compound & symmetry & case & experiment & theory & remark & mean electron mass [electron masses] \\
\hline
RbAgC2N2 & #166 & - & - & DFT (LDA) & doubtful: it relaxed to a cell whose proportions differ from the given one's by over 8% & 0.71 \\
POBr3 & Aem2 & - & - & rev-vdW-DF2 & - & 1.37 \\
Sc3Cu3SeS5 & #157 & - & - & DFT (r2SCAN) & - & 0.81 \\
chalcopyrite-type ZnSiP2 & - & -0.8% biaxial strain in the (110) plane & unstrained ZnSiP2 (I-42d): electron mass = 0.11 m_e & GLLB-SC & - & 0.37 \\
FrAgCu2S2 & C2/c & P-1 order & - & DFT-PBEsol & doubtful & 0.45 \\
C20Cl14N4 & #2 & at 3 GPa & - & HSE06+D3(BJ) & - & 1.67 \\
BaB2PbO6 & #148 & - & - & DFT-PBEsol & - & 0.83 \\
SnMgSSe & - & ultrathin sheet, +1.5% biaxial strain in its plane & - & DFT (r2SCAN) & - & 0.23 \\
C8H4N2S2 & #14 & at 1.5 GPa & - & r2SCAN+D4 & doubtful & 4.05 \\
La2PbI2 & #166 & +1% biaxial strain in the (001) plane & - & PBEsol+D3(BJ) & doubtful & 0.33 \\
ordered Ba0.5Sr0.5AuO4 & #1 & - & - & DFT-PBEsol & - & 1.07 \\
ordered Hf0.5Ti0.5NiSi & #160 & - & - & SCAN & - & 0.77 \\
SrNb2O6 & #162 & -0.8% biaxial strain in the (0001) plane & - & DFT-PBEsol & - & 1.41 \\
CO2 & #205 & at 2 GPa & - & r2SCAN+D3(BJ) & - & 0.73 \\
ordered GaP0.4As0.4Sb0.2 & #5 & - & - & DFT-PBEsol & - & 0.05 \\
C9H3BCl4F2N2 & #2 & at 3 GPa & - & r2SCAN+D3(BJ) & - & 2.22 \\
Rb2TlAs & #38 & - & - & DFT (r2SCAN) & doubtful & 0.88 \\
HfSn3S7Se & #160 & -2.4% biaxial strain in the (0001) plane & - & SCAN & - & 0.40 \\
NaCaSbCl6 & P312 & - & - & MS2 & - & 1.29 \\
C4H4FN3O & P21/c & at 2 GPa & - & rVV10 & - & 3.28 \\
CdZn5S5Se & #156 & - & - & DFT-PBEsol & - & 0.15 \\
Cs3NbO4 & #44 & - & - & HLE17 & - & 0.64 \\
C5H3Br2N & #42 & - & - & r2SCAN+D3(BJ) & doubtful & 2.40 \\
ordered ZnSe0.2Te0.8 & #8 & - & - & mBJ & - & 0.17 \\